DFT results

| Crystal | Case | Method | Remark | Result |
|---|---|---|---|---|
| third transition state for cleavage of the Si–O bond in the SiO₂ cluster model SiF₃-OSiF₃ by HF₂⁻ in aqueous solution | 3 further explicit waters, etchant at 1 mol/L, associative path; at this point: Si-O breaks and H transfer | ωB97M-V/SMD//B3LYP-D4 | - | Wiberg index of the scissile Si–O bond to the leaving group 0.04; central Si atomic charge (IAO) 2.08 e; intrinsic atomic orbital (IAO) charge of the departing oxygen -0.94 e |
| first intermediate along the aqueous acid-hydrolysis pathway, with H₃O⁺, for the Si-O bond of Si(OH)₃-OSiH₃ (SiO₂ cluster) | 4 further explicit waters, etchant at 1 mol/L, associative path; at this point: adduct | ωB97M-V/SMD//B3LYP-D4 | - | Wiberg index of the scissile Si–O bond to the leaving group 0.61; central Si atomic charge (IAO) 1.89 e; intrinsic atomic orbital (IAO) charge of the departing oxygen -1.04 e |
| second transition state in the aqueous cleavage of the Si-O bond of Si(CH2CH2CF3)(CH3)2-OSiH3 (a cluster model of a silylated oxide or low-k film) by HF2⁻ | 3 further explicit waters, etchant at 1 mol/L, associative path; at this point: Si-O breaks and H transfer | ωB97M-V/SMD//B3LYP-D4 | - | Wiberg index of the scissile Si–O bond to the leaving group 0.19; central Si atomic charge (IAO) 1.56 e; intrinsic atomic orbital (IAO) charge of the departing oxygen -0.95 e |
| first intermediate in the aqueous cleavage of the Si-O bond of Si(OSi(OH)3)F2-OSi(OH)3 (a cluster model of SiO2) by acid hydrolysis with H3O⁺ | 3 further explicit waters, etchant at 1 mol/L, associative path; at this point: adduct | ωB97M-V/SMD//B3LYP-D4 | - | Wiberg index of the scissile Si–O bond to the leaving group 0.69; central Si atomic charge (IAO) 2.01 e; intrinsic atomic orbital (IAO) charge of the departing oxygen -1.02 e |
| seventh intermediate in the aqueous cleavage of the Si-O bond of Si(NH2)2(OH)-OSiH3 (a cluster model of silicon oxynitride) by H3PO4 with H3O⁺ | 3 further explicit waters, etchant at 1 mol/L, its parts already together, associative path; at this point: adduct | ωB97M-V/SMD//B3LYP-D4 | - | Wiberg index of the scissile Si–O bond to the leaving group 0.41; central Si atomic charge (IAO) 1.80 e; intrinsic atomic orbital (IAO) charge of the departing oxygen -0.83 e |
| first transition state in the aqueous cleavage of the Si-O bond of Si(OH)2-O in the ring Si(OH)2O(SiH2O)2 (a cluster model of strained SiO2) by two HF | 3 further explicit waters, etchant at 1 mol/L, its parts already together, associative path; at this point: Si-F forms | ωB97M-V/SMD//B3LYP-D4 | - | Wiberg index of the scissile Si–O bond to the leaving group 0.69; central Si atomic charge (IAO) 1.91 e; intrinsic atomic orbital (IAO) charge of the departing oxygen -1.01 e; Wiberg bond index of the forming Si–F bond 0.23 |
| second transition state in the aqueous cleavage of the Si-O bond of Si(OH)3-OSO2OH (a cluster model of SiO2 in sulfuric acid) by H3PO4 with H3O⁺ | 3 further explicit waters, etchant at 1 mol/L, its parts already together, associative path; at this point: H transfer | ωB97M-V/SMD//B3LYP-D4 | - | Wiberg index of the scissile Si–O bond to the leaving group 0.60; central Si atomic charge (IAO) 1.89 e; intrinsic atomic orbital (IAO) charge of the departing oxygen -0.96 e |
| transition state in the aqueous cleavage of the Si-O bond of Si(CH2Cl)(CH3)2-OSiH3 (a cluster model of a silylated oxide or low-k film) by HF with H3O⁺ | 3 further explicit waters, etchant at 1 mol/L, its parts already together, direct path with no adduct; at this point: Si-F forms, Si-O breaks and 3 H transfers | ωB97M-V/SMD//B3LYP-D4 | - | Wiberg index of the scissile Si–O bond to the leaving group 0.47; central Si atomic charge (IAO) 1.53 e; intrinsic atomic orbital (IAO) charge of the departing oxygen -0.93 e; Wiberg bond index of the forming Si–F bond 0.27 |
| first transition state for cleavage of the Si–O bond in the SiO₂ cluster model SiF₃-OSi(OH)₃ by OH⁻ in aqueous solution | no further explicit waters, etchant at 1 mol/L, associative path; at this point: Si-O forms and H transfer | ωB97M-V/SMD//B3LYP-D4 | - | Wiberg index of the scissile Si–O bond to the leaving group 0.82; central Si atomic charge (IAO) 2.10 e; intrinsic atomic orbital (IAO) charge of the departing oxygen -1.03 e; Wiberg bond index of the forming Si–O bond 0.13 |
| third transition state in the aqueous cleavage of the Si-O bond of SiF3-OAl(OH)2(H2O) (a cluster model of a silicate of Al) by HF | 3 further explicit waters, etchant at 1 mol/L, associative path; at this point: Si-O forms | ωB97M-V/SMD//B3LYP-D4 | - | Wiberg index of the scissile Si–O bond to the leaving group 0.55; central Si atomic charge (IAO) 2.07 e; intrinsic atomic orbital (IAO) charge of the departing oxygen -0.83 e; Wiberg bond index of the forming Si–O bond 0.04 |
| third intermediate along the aqueous HF₂⁻ etching pathway of SiO₂, modeled as Si-O bond cleavage in the SiF₃-OSi(OH)₃ cluster | 4 further explicit waters, etchant at 1 mol/L, associative path; at this point: adduct | ωB97M-V/SMD//B3LYP-D4 | - | Wiberg index of the scissile Si–O bond to the leaving group 0.37; central Si atomic charge (IAO) 2.01 e; intrinsic atomic orbital (IAO) charge of the departing oxygen -0.86 e |
| the fourth transition state in the aqueous cleavage of the Si-O bond of Si(NH2)2(OH)-OSiH3 (a cluster model of silicon oxynitride) by H2F3⁻ | 3 further explicit waters, etchant at 1 mol/L, associative path; at this point: Si-O breaks | ωB97M-V/SMD//B3LYP-D4 | - | Wiberg index of the scissile Si–O bond to the leaving group 0.07; central Si atomic charge (IAO) 1.93 e; intrinsic atomic orbital (IAO) charge of the departing oxygen -1.06 e |
| third transition state in the aqueous cleavage of the Si-O bond of Si(OH)3-OH by HF2⁻ | 4 further explicit waters, etchant at 1 mol/L, associative path; at this point: Si-O breaks | ωB97M-V/SMD//B3LYP-D4 | - | Wiberg index of the scissile Si–O bond to the leaving group 0.20; central Si atomic charge (IAO) 1.94 e; intrinsic atomic orbital (IAO) charge of the departing oxygen -0.76 e |
| intermediate in the aqueous cleavage of the Si-O bond of Si(OH)3-OH by water (helped by acetic acid) | 3 further explicit waters, etchant at 1 mol/L, associative path; at this point: adduct | ωB97M-V/SMD//B3LYP-D4 | - | Wiberg index of the scissile Si–O bond to the leaving group 0.36; central Si atomic charge (IAO) 1.88 e; intrinsic atomic orbital (IAO) charge of the departing oxygen -0.72 e |
| second reaction intermediate (IM2) in the aqueous-phase Si–O scission of the SiO₂ model cluster Si(OH)₂F-OSi(OH)₃ by HF | 1 further explicit water, etchant at 1 mol/L, associative path; at this point: adduct | ωB97M-V/SMD//B3LYP-D4 | - | Wiberg index of the scissile Si–O bond to the leaving group 0.68; central Si atomic charge (IAO) 2.00 e; intrinsic atomic orbital (IAO) charge of the departing oxygen -1.03 e |
| first intermediate in the aqueous cleavage of the Si-O bond of SiF3-OSn(OH)3 (a cluster model of a silicate of Sn) by water | 3 further explicit waters, in pure water, associative path; at this point: adduct | ωB97M-V/SMD//B3LYP-D4 | - | Wiberg index of the scissile Si–O bond to the leaving group 0.82; central Si atomic charge (IAO) 2.01 e; intrinsic atomic orbital (IAO) charge of the departing oxygen -1.06 e |
| fifth transition state in the aqueous cleavage of the Si-O bond of SiF3-OSiH3 (a cluster model of SiO2) by F⁻ | 4 further explicit waters, etchant at 1 mol/L, associative path; at this point: Si-O breaks | ωB97M-V/SMD//B3LYP-D4 | - | Wiberg index of the scissile Si–O bond to the leaving group 0.08; central Si atomic charge (IAO) 2.03 e; intrinsic atomic orbital (IAO) charge of the departing oxygen -0.90 e |
| first transition state in the aqueous cleavage of the Si-O bond of Si(OH)3-OC2H5 (a cluster model of deposited SiO2) by HF | 3 further explicit waters, etchant at 1 mol/L, associative path; at this point: Si-F forms | ωB97M-V/SMD//B3LYP-D4 | - | Wiberg index of the scissile Si–O bond to the leaving group 0.66; central Si atomic charge (IAO) 1.91 e; intrinsic atomic orbital (IAO) charge of the departing oxygen -0.79 e; Wiberg bond index of the forming Si–F bond 0.22 |
| third transition state in the aqueous cleavage of the Si-O bond of Si(OH)3-OSn(OH)3 (a cluster model of a silicate of Sn) by HF | 3 further explicit waters, etchant at 1 mol/L, associative path; at this point: Si-O breaks | ωB97M-V/SMD//B3LYP-D4 | - | Wiberg index of the scissile Si–O bond to the leaving group 0.22; central Si atomic charge (IAO) 1.95 e; intrinsic atomic orbital (IAO) charge of the departing oxygen -0.88 e |
| intermediate in the aqueous cleavage of the Si-O bond of Si(OH)2-O in the ring Si(OH)2O(SiH2O) (a cluster model of strained SiO2) by HO2⁻ (keeping its O-O bond) | 3 further explicit waters, etchant at 1 mol/L, associative path; at this point: adduct | ωB97M-V/SMD//B3LYP-D4 | - | Wiberg index of the scissile Si–O bond to the leaving group 0.60; central Si atomic charge (IAO) 1.85 e; intrinsic atomic orbital (IAO) charge of the departing oxygen -1.02 e |
| third transition state of the Si-O cleavage reaction in the aqueous etching of SiO₂ by H₃PO₄ (modeled with the Si(OH)₃-OSi(OH)₂F cluster) | 3 further explicit waters, etchant at 1 mol/L, associative path; at this point: Si-O breaks and H transfer | ωB97M-V/SMD//B3LYP-D4 | - | Wiberg index of the scissile Si–O bond to the leaving group 0.41; central Si atomic charge (IAO) 1.89 e; intrinsic atomic orbital (IAO) charge of the departing oxygen -0.95 e |
| the first intermediate in the aqueous cleavage of the Si-O bond of Si(OH)3-OAs(OH)2 (a cluster model of arsenic-doped oxide) by HF2⁻ with NH4⁺ | 3 further explicit waters, etchant at 1 mol/L, its parts already together, associative path; at this point: adduct | ωB97M-V/SMD//B3LYP-D4 | - | Wiberg index of the scissile Si–O bond to the leaving group 0.69; central Si atomic charge (IAO) 1.89 e; intrinsic atomic orbital (IAO) charge of the departing oxygen -0.97 e; new-bond Si–F Wiberg index 0.46 |
| second intermediate in the aqueous cleavage of the Si-O bond of Si(OH)2F-OH by H3PO4 with H3O⁺ | 3 further explicit waters, etchant at 1 mol/L, its parts already together, associative path; at this point: adduct | ωB97M-V/SMD//B3LYP-D4 | - | Wiberg index of the scissile Si–O bond to the leaving group 0.71; central Si atomic charge (IAO) 1.96 e; intrinsic atomic orbital (IAO) charge of the departing oxygen -0.87 e |
| aqueous Si(OSiH3)2(O⁻)-OSiH3 | before the bond indicated by the dash is attacked | ωB97M-V/SMD//B3LYP-D4 | continuum solvation is poor at so high a charge | Wiberg index of the scissile Si–O bond to the leaving group 0.65; central Si atomic charge (IAO) 1.85 e; intrinsic atomic orbital (IAO) charge of the departing oxygen -1.03 e; orbital energy of the HOMO -9.798 eV; E(LUMO) (may correspond to a diffuse state) 0.889 eV |